Calculated properties

substitutional Ag on the Mo site in freestanding 2H-MoTe2 monolayer | HSE06 (remark: such sites, shapes and spins missed their lab check) | minimum Ag–Te distance for defect charge +1 2.69 angstrom | Bader charge of Ag for the defect in charge state +1 0.01 e | minimum Ag–Te distance for defect charge 0 2.82 angstrom | Bader charge of Ag for the defect in charge state 0 0.09 e | minimum Ag–Te distance for defect charge -1 2.75 angstrom | Bader charge of Ag for the defect in charge state -1 0.06 e